DFT results

## barium manganese iron fluoride BaMn3FeF11 [P6_3]
r2SCAN meta-GGA results
density: 4.23 g cm⁻³
energy relative to competing phases: 24 meV atom⁻¹
cohesion energy: 4.70 eV/atom

## YPSe3 [Pna2_1]
r2SCAN+rVV10 results
density: 4.74 g cm⁻³
energy relative to competing phases: 79 meV atom⁻¹
cohesion energy: 4.27 eV/atom

## ScMoO4 [Pbcn]
r2SCAN+U results
density: 4.92 g cm⁻³
energy relative to competing phases: 37 meV atom⁻¹

## SrLa2CuO5 [Pnma]
r2SCAN meta-GGA results
density: 5.98 g cm⁻³
energy relative to competing phases: 88 meV atom⁻¹
cohesion energy: 5.91 eV/atom